Calculated properties

Formula & System & Theory & Remark & Result \\
\hline
an isolated pair of neutral In and Ir atoms & lowest electronic state found, relative to the separate atoms & scalar-relativistic Hartree-Fock & not checked against measurements & interaction energy (0.4 Å apart) 8303.1 eV; interaction energy (0.45 Å apart) 5759.3 eV; interaction energy (0.5 Å apart) 4124.5 eV; interaction energy (0.6 Å apart) 2268.8 eV; interaction energy (0.7 Å apart) 1303.0 eV; interaction energy (0.8 Å apart) 765.9 eV \\
reaction Nb(SH)$_{2}$(g) + e⁻ → Nb(SH)(g) + SH⁺(g) + 2e⁻ & - & r²SCAN-D4//ωB97X-D3(BJ) & not checked against measurements & thermochemical threshold energy at 0 K 14.01 eV \\
short-circuited W(110)/Pca2_1-Hf$_{0.5}$Zr$_{0.5}$O$_{2}$(001)/W(110) heterostructure & 8 cation planes thick, ordered alloy, bcc W strained to fit the film, abrupt single-domain model, polarization counted from cubic fluorite, with 1/2 O removed and 1/2 N added for each outermost cation at its top interface, polarized toward the top interface & LDA on r²SCAN+rVV10 geometries & not checked against measurements & shift of the top interface's electron barrier from the stoichiometric interface's -0.61 eV \\
clean molybdenum (110) surface & reaction MoO2(acac)2 → C10H13MoO6* + H* (by C-H scission; MoO2(acac)2 = bis(acetylacetonato)dioxomolybdenum) at a full inhibitor layer of bis(dimethylamino)dimethylsilane (bound by SiMe2(NMe2)2 → SiC6H17N2* + ½ H2; 2.0 per nm²), in-plane cell area 1.54 nm², pressure of the gas 10 Pa & transition-state theory on r²SCAN+rVV10 & not checked against measurements; a product has no bond to the surface, and might desorb; assumes that the H is carried off; the adsorbed precursor is ionized, so this holds only at about one per cell; the inhibitors move aside, over an unknown barrier; with estimated vibrations & log10 of the net rate per site in s⁻¹, ignoring competing reactions (150 °C) -1.4; log10 of the net rate per site in s⁻¹, ignoring competing reactions (250 °C) -2.1; log10 of the net rate per site in s⁻¹, ignoring competing reactions (350 °C) -2.6 \\
nitrogen incorporated in place of oxygen in an amorphous In-Zn-O network (In-to-Zn ratio of 1 to 3) & replacing O that was bonded to Zn at 1.92, 1.96, 1.99 and 2.02 Å, Fermi energy at the conduction band edge, with respect to ½N$_{2}$ and ½O$_{2}$ & r²SCAN & a learned potential made the glass; not checked against measurements, and a related check on crystals missed; a single hole may be bound too weakly; one site in one model & formation energy (charge 0) 4.50 eV \\
a-InGaZnO$_{4}$ at a low density of 4.75 g/cm³ & O atom (bonded to 1 In and 3 Zn; 3.75 Å from the defect) at interstitial H (charge +1; as a hydroxyl; nearest metals Zn at 2.4 Å, Zn at 2.4 Å, Ga at 2.7 Å, In at 2.9 Å and Zn at 3.4 Å) & r²SCAN & such values missed their lab check; a learned potential made the glass & quadrupole coupling C_Q of ¹⁷O -2.57 MHz; field-gradient asymmetry η 0.46 \\
the Σ7 (21-30)[0001] symmetric tilt grain boundary in AlB2-type TiB2 & - & PBEsol + Landauer transport & the same calculation in r2SCAN missed its lab check on pure metals' clean boundaries & specific resistance 2.51 fΩ m²; mean electron reflection probability 46.4 %; Landauer conductance per area 0.1851 ×10¹⁵ S/m² \\
(111) ISF in fcc Cu$_{0.833}$Ga$_{0.167}$ solid solution with random site occupancy & no segregation & r²SCAN & rough & expansion normal to the fault 0.00 Å \\